First-principles data

pyrite-type palladium dinitride, O incorporated on the N sublattice (ON), sublattice concentration 1/32 | PBEsol (remark: doubtful) | substitution energy -0.6 eV
hexagonal TiCrIr6 [P-6m2, no. 187], Ni incorporated on the Ir sublattice (NiIr) (site 2 of 2), sublattice concentration 1/18 | r²SCAN+rVV10 | substitution energy 0.5 eV
orthorhombic PbCd3SSe3 [Pmm2, no. 25], Sn incorporated on the Pb sublattice (SnPb), sublattice concentration 1/4 | r²SCAN | substitution energy 0.6 eV
tetragonal perovskite cesium strontium chloride, Br incorporated on the Cl sublattice (BrCl) (2-fold site), sublattice concentration 1/18 | r²SCAN | substitution energy 0.4 eV
trigonal Ag2Cu [P-3m1, no. 164], Li incorporated on the Ag sublattice (LiAg) (site 1 of 3), sublattice concentration 1/24 | PBEsol | substitution energy -0.6 eV
Sr3Pt4Ge2 [C2/m], La substituting for Sr (12-fold site), 1 in 9 | HSE06 | substitution energy -0.9 eV
orthorhombic Ti3Ir2Si3 [Cmcm, no. 63], Ag incorporated on the Ir sublattice (AgIr), sublattice concentration 1/12 | BEEF-vdW (remark: doubtful: it includes the strain energy of another functional's geometry) | substitution energy 2.4 eV
Cd7ZnS8 [Amm2], In substituting for Cd (site 2 of 5), 1 in 14 | HSE06 (remark: doubtful: it includes the strain energy of another functional's geometry) | substitution energy 1.2 eV
rhombohedral Pt2PdSi4 [R-3m, no. 166], Au incorporated on the Pt sublattice (AuPt), sublattice concentration 1/8 | optB86b-vdW (remark: doubtful: it includes the strain energy of another functional's geometry) | substitution energy 1.7 eV
tetragonal BaCo2N2 [I4/mcm, no. 140], C incorporated on the N sublattice (CN), sublattice concentration 1/12 | PBEsol | substitution energy 1.4 eV
hexagonal Ti3GaN2 [P63/mmc, no. 194], O incorporated on the N sublattice (ON), sublattice concentration 1/16 | HSE06 | substitution energy -1.3 eV
tetragonal In4Ga3Sb7 [I-4m2, no. 119], Zn incorporated on the Ga sublattice (ZnGa) (site 2 of 2), sublattice concentration 1/6 | r²SCAN | substitution energy 0.5 eV